First-principles data

HSE06-D3(BJ)//r2SCAN+rVV10 gives the etch step ClF3(g) → ClF (on 1 Si) + 2 F (each on 1 Si) (ClF3 breaking its Cl-F bond) on bare (0001) surface of β-Si3N4 (1.50 nm² cell) (remark: its electronic state is in doubt; the surface is metastable, as it has a lower form) a calculated E_gap (thin slab, incl. surface states, products adsorbed) of 0.67 eV.
HSE06-D3(BJ)//r2SCAN+rVV10 predicts that the etch step SOCl2(g) → Cl (on 1 Ga) + SOCl (on 1 Ga and 1 N) (SOCl2 breaking its S-Cl bond) on clean GaN(10-10) surface (0.99 nm² cell) has a calculated HOMO–LUMO gap of the thin slab before the step, including surface states of 2.82 eV, a slab HOMO energy vs. vacuum before the reaction step of -6.30 eV and a position of the slab's lowest empty level prior to reaction, with the vacuum level set to zero of -3.49 eV.
r2SCAN+rVV10 gives the etch step *In + *OH + HF(g) + HF(g) → *In-F + HF(g) + H2O(g) (HF turning OH into H2O, with a second HF as the proton's relay) on hydroxylated C-type (bixbyite) In2O3(111) with 3.4 bridging OH per square nanometre (1.78 nm² cell) (remark: the saddle covers only a later part of the step; the saddle may be that of another motion) a calculated thin-slab band gap including surface states at the transition state of 1.75 eV.
HSE06-D3(BJ)//r2SCAN+rVV10 gives the reaction Ga-O-H* + SiCl4 → Ga-O-SiCl3* + HCl (next cycle's ligand exchange; following O-H* + GaMe3 → O-GaMe2* + CH4 and then O-GaMe2* + H2O → O-GaMe(OH)* + CH4 and then O-GaMe(OH)* + H2O → O-Ga(OH)2* + CH4; the grafted Ga is bonded to one O and one OH of the surface) on (101) face of α-cristobalite (SiO2) bearing 4.9 single silanols (≡Si–OH) per square nanometre (1.63 nm² cell) (remark: the saddle covers only part of the step; the starting surface has a lower form) a calculated band gap of the thin slab at the transition state (surface states included) of 6.46 eV.
HSE06-D3(BJ)//r2SCAN+rVV10 gives the etch step ClF(g) → Cl (on the site's neighbour Si and a further Si) + F (on the site's own Si), with the surface's Si-Si parted, and Si-Cl formed (the first reaction of ClF near the Si-Si dimer bond of (*Si)2(*SiCl)SiCl) on Si(100)(2×1) with two Cl atoms per dimer (one on each Si) (1.18 nm² cell) (remark: its k-points omit Γ, so the gap may be too wide) a calculated HOMO–LUMO gap of the thin slab before the step, including surface states of 1.95 eV, a slab HOMO energy vs. vacuum before the reaction step of -6.55 eV and a position of the slab's lowest empty level prior to reaction, with the vacuum level set to zero of -4.60 eV.
HSE06-D3(BJ)//r2SCAN+rVV10 gives the reaction O-H* + AlCl3 → O-AlCl2* + HCl (first ligand exchange) on chlorinated α-Al2O3(0001) (5.1 nm⁻² terminal Cl, 5.1 nm⁻² bridging OH) (1.37 nm² cell) a calculated HOMO–LUMO gap of the thin slab before reaction (including surface states) of 6.88 eV, a slab HOMO energy vs. vacuum before reaction of -9.46 eV, a slab ε_LUMO referenced to the vacuum level (before reaction) of -2.58 eV, a calculated thin-slab band gap with surface states for the product surface after any gaseous product has desorbed of 6.34 eV, a vacuum-referenced highest occupied level of the reacted slab once any volatile product has desorbed of -8.69 eV and a post-reaction slab LUMO (vs. vacuum, any volatile product removed) of -2.35 eV.
r2SCAN+rVV10 gives the reaction O-H* + BCl3 → O-BCl2* + HCl (first ligand exchange) on hydroxylated m-HfO2(-111) slab carrying 2.3 terminal OH, 2.3 bridging OH and 2.3 H2O per square nanometre (1.31 nm² cell) a calculated HOMO–LUMO gap of the thin slab before reaction (including surface states) of 4.82 eV.
r2SCAN+rVV10 predicts that the etch step (*Ge)GeH3 → *GeH + GeH2(g) (GeH2 leaving; once the site has reacted with 2 H2) on H-covered Ge(110) with one adatom bound to each topmost Ge (1.36 nm² cell) (remark: its k-points omit Γ, so the gap may be too wide; may include the relief of strain in an etched pit) has a calculated E_LUMO − E_HOMO of the reacted thin slab (surface states counted, any gas product removed) of 2.18 eV.
HSE06-D3(BJ)//r2SCAN+rVV10 gives the reaction TiCl4 → TiCl3* + Cl* (dissociative adsorption) on bare Cu2O(111) (1.24 nm² cell) (remark: its electronic state is in doubt; other bonds change too) a calculated band gap of the thin slab at the transition state (surface states included) of 0.85 eV.
HSE06-D3(BJ)//r2SCAN+rVV10 predicts that the etch step (*GeH)(*Si)2SiH + F2(g) → (*Si)2SiHF + *GeHF (F2 breaking the Si-Ge dimer bond) on Si0.5Ge0.5(100)-(2×1), with one H on each dimer atom (at the Si that starts bonded to H at 1.49, Si at 2.35, Si at 2.36 and Ge at 2.46 Å, whose 2.46 Å bond breaks, 1.22 nm² cell) (remark: its k-points omit Γ, so the gap may be too wide; one random arrangement of the alloy) has a calculated HOMO–LUMO gap of the thin slab before the step, including surface states of 2.07 eV, a slab HOMO energy vs. vacuum before the reaction step of -5.26 eV, a position of the slab's lowest empty level prior to reaction, with the vacuum level set to zero of -3.19 eV, a calculated E_LUMO − E_HOMO of the reacted thin slab (surface states counted, any gas product removed) of 2.09 eV, an E_HOMO of the reacted slab (E_vac = 0, any gas product removed) of -5.60 eV and an E_LUMO of the reacted slab (E_vac = 0, any gas product removed) of -3.50 eV.
r2SCAN+rVV10 predicts that the etch step (*C)2(*CH)CH + HCl(g) → (*C)2CHCl + *CH2 (HCl breaking the C-C dimer bond) on C(100)-(2×1):H diamond with one H per dimer C (1.01 nm² cell) (remark: its k-points omit Γ, so the gap may be too wide; the saddle covers only a later part of the step) has a calculated thin-slab band gap including surface states at the transition state of 2.07 eV.
HSE06-D3(BJ)//r2SCAN+rVV10 gives the etch step *Sn + *OH + HBr(g) → *Sn-Br + H2O(g) (HBr turning OH into H2O) on hydroxylated rutile SnO2(110), with 4.7 terminal OH and 4.7 bridging OH per nm² (1.29 nm² cell) (remark: sensitive to the slab's thickness; the saddle covers only a later part of the step) a calculated thin-slab band gap including surface states at the transition state of 1.84 eV.